DFT results

1. non-crystalline InGaZnO4, O atom (bonded to 3 In; 3.03 Å from the defect) at interstitial H (charge +1; as a hydroxyl; nearest metals In at 2.5 Å, Ga at 2.5 Å, Zn at 2.5 Å, In at 2.5 Å and In at 3.0 Å): DFT-r2SCAN (remark: not checked against measurements; a learned potential made the glass; without the cell's charged background, about 0.2 eV higher per unit of positive charge; with the core hole its sign may differ) initial-state O 1s core-level shift (CLS) from the mean O binding energy in the defect-free film -0.53 eV, initial-state O 1s core-level binding energy shift relative to the same atom in the defect-free structure 0.18 eV